DFT (r2SCAN) predicts that Ru6V5Ta in No. 65 has a plasma energy of 4.32 eV, an RMS Fermi velocity of 3.10 ×10⁵ m/s, a product of resistivity and mean free path of 9.70 ×10⁻¹⁶ Ω m², a min. plasma freq. of 4.10 eV, a maximum plasma energy ħω_p of 4.49 eV and a resistivity × MFP along the best axis of 8.82 ×10⁻¹⁶ Ω m². r2SCAN + spin-orbit coupling predicts that AlCrTa in No. 74 has a magnetocrystalline anisotropy constant of 5.54 MJ/m³ and a MAE of 1.6 meV per magnetic atom. DFT (r2SCAN) gives Mg2YGe in No. 123 an Y 4d orbital occupancy per atom of 2.7, a normalized first moment of the occupied Y 4d projected density of states about E_F of -2.08 eV, a Ge 4s orbital occupancy per atom of 1.5, a normalized first moment of the occupied Ge 4s projected density of states about E_F of -8.67 eV, a Ge 4p orbital occupancy per atom of 3.6 and a normalized first moment of the occupied Ge 4p projected density of states about E_F of -2.62 eV. r2SCAN+rVV10 predicts that PtNiTe4 in No. 10 has a plasma energy of 4.02 eV, an RMS Fermi velocity of 5.47 ×10⁵ m/s, a product of resistivity and mean free path of 18.3 ×10⁻¹⁶ Ω m², a min. plasma freq. of 3.82 eV, a maximum plasma energy ħω_p of 4.15 eV and a resistivity × MFP along the best axis of 16.5 ×10⁻¹⁶ Ω m². r2SCAN+rVV10 gives UCs6S6 in No. 148 an elastic stiffness C11 of 46.5 GPa, an elastic stiffness C12 of 14.2 GPa, an elastic stiffness C13 of 20.4 GPa, an elastic stiffness C33 of 23.4 GPa, an elastic stiffness C44 of 14.1 GPa and an elastic stiffness C14 of 1.5 GPa. DFT (r2SCAN) predicts that Sn4Mg6Ba in No. 187 has a real relative permittivity (n² − k²) at 633 nm of 16 and a dielectric loss factor ε″ at 633 nm wavelength of 26. DFT (r2SCAN) predicts that ZnRu2Nb in No. 225 has a DOS at E_F of 0.82 per eV per atom. DFT (r2SCAN) gives Ag3OF2 in Pnma an avg. Bader charge (Ag) of 0.81 e, an avg. Bader charge (O) of -0.96 e and an avg. Bader charge (F) of -0.74 e.